Calculated properties

- bare Ir(111), band of the C-H stretch of CH3 bonded to C (the higher in wavenumber of 2 such; one mode per cell) at the reacting site after the step Pt(MeCp)Me3 → Pt(MeCp)Me2* + Me*, 1.0 nm² cell: GGA-PBEsol (remark: other bonds also changed, which the equation doesn't show; the product may have lower forms) mean internuclear distance r of the bonds taking part in the stretch 1.103 angstrom
- amorphous InGaZnO4 with an amorphous Al2O3 overlayer, O atom (bonded to 1 H at 0.97 Å, 1 Zn at 2.15 Å and 2 In at 2.30 to 2.40 Å; bonded to the added H; 6.9 Å into the amorphous InGaZnO4 from the other interface) at an O vacancy with added 2 H (charge +2; 6.8 Å into the amorphous InGaZnO4 from the interface) in a stack: PBEsol ΔSCF on HSE06 geometries (remark: atoms' shifts narrowly missed their lab check; one small model of the interface; includes a wider rearrangement of the stack; atoms move off their sites) O 1s core-level shift (CLS) referenced to the same atom in the defect-free cell 2.01 eV, O 1s chemical shift due to initial-state effects, relative to the same atom in the defect-free system 1.44 eV, final-state relaxation contribution to the O 1s BE shift vs. the same atom with no defect 0.57 eV
- hydrogen-passivated Si0.5Ge0.5(100)-2×1 surface with a single H bonded to every dimer atom, etch step (*Ge)(*Si)(*SiH)GeH + HCl(g) → (*Ge)(*Si)GeHCl + *SiH2 (HCl breaking the Ge-Si dimer bond), at the Ge that starts bonded to H at 1.54, Si at 2.40, Si at 2.46 and Ge at 2.44 Å, whose 2.46 Å bond breaks, 1.22 nm² cell: HSE06-D3(BJ)//r²SCAN+rVV10 with a ωB97M-V cluster correction (remark: r2SCAN+rVV10 missed its lab check on barriers; a lower path may exist; one random arrangement of the alloy) barrier height ΔE‡ above the adsorbed pre-reaction complex 1.70 eV, TS energy relative to isolated reactants 1.49 eV, reverse activation barrier 2.22 eV, ΔE‡_overall (maximum of Ej − Ei with state j after state i) 1.70 eV
- hexagonal niobium mononitride (P-6m2, No. 187), vacancy-mediated migration of Bi, on N's site, paired with a vacancy of N: r²SCAN Bader charge on Bi at the saddle point -0.69 e, m_Bi at the TS 0 μ_B, V_rel (saddle point) 26.2 Å3, shortest Bi–Nb separation in the transition-state geometry 2.47 angstrom, shortest Bi–N separation in the transition-state geometry 2.97 angstrom